First-principles data

## Rb$_3$NiO$_2$ (P4$_1$2$_1$2, No. 92)
r²SCAN results
μ_Ni: 0.82 Bohr magnetons
μ_O: 0.10 Bohr magnetons

## Sc$_2$Co$_2$Sn (Cmmm, No. 65)
r²SCAN results
μ_Sc: -0.20 Bohr magnetons
μ_Co: 1.34 Bohr magnetons